Simulation summary

compound & case & functional & remark & result \\
\hline
bare W(110) & reaction C7H18NO2Si* → C3H8N* + C4H10O2Si* at a full inhibitor layer of (3-aminopropyl)triethoxysilane (bound by APTES → SiC7H18NO2* + C2H5O*; 1.3 per nm²), 1.48 nm² cell & RPBE//r2SCAN+rVV10 & r2SCAN+rVV10 missed its lab check on layers' densities and losses; the products may lie far above their lowest places & ΔE$_{rxn}$ (adsorbed products) 0.05 eV \\
clean Ru(0001) surface & reaction [C6H5O]* + Ru(tmm)(CO)3 → [C6H5O]Ru(tmm)(CO)2* + CO (Ru(tmm)(CO)3 = tricarbonyl(trimethylenemethane)ruthenium) at a full inhibitor layer of phenol (bound by phenol → C6H5O* + ½ H2; 2.5 per nm²), surface cell area 1.57 nm², p = 10 Pa & transition-state theory on rev-vdW-DF2//r2SCAN+rVV10 & not checked against measurements; with estimated vibrations & common logarithm of the forward reaction rate coefficient (per second, from the adsorbed state) at 250 °C -4.2 \\
SiOCH, modeled as methylated amorphous SiO$_2$ with 2.8 Si-CH$_3$ and 1.4 OH per nm² & dicobalt hexacarbonyl tert-butylacetylene adsorbed on a full inhibitor layer of (dimethylamino)trimethylsilane (bound by SiMe3(NMe2) + H* → SiC3H9* + C2H7N; 0.7 per nm²), surface cell area 1.45 nm² & transition-state theory on r2SCAN+rVV10 & not checked against measurements; one patch of a glass that a learned potential made; the slab may have a lower form; with estimated vibrations & Arrhenius parameter E$_a$ of molecular desorption at 250 °C 0.71 eV; log10(ν$_{des}$ / s⁻¹) for desorption of the intact molecule at 250 °C 18.9; log10[k$_{des}$,mol (s⁻¹)] at 150 °C 10.5; log10[k$_{des}$,mol (s⁻¹)] at 250 °C 12.1 \\
clean Cu(111) surface & reaction Ru(tmm)(CO)3 → Ru(tmm)(CO)2* + CO* (Ru(tmm)(CO)3 = tricarbonyl(trimethylenemethane)ruthenium) at a full inhibitor layer of HCOOH (bound by HCOOH → CHO2* + ½ H2; 6.7 per nm²), surface cell area 1.48 nm² & rev-vdW-DF2//r2SCAN+rVV10 & not checked against measurements; a lower path may exist; from a constrained structure, not a true saddle; the inhibitors move aside, over an unknown barrier & energy of the transition state with respect to the separated reactants 1.50 eV; ΔE‡ (from the adsorbed state) 1.94 eV; ΔE$_{TS}$ = E$_{TS}$(with inhibitor) − E$_{TS}$(without inhibitor), best site on each surface 1.55 eV \\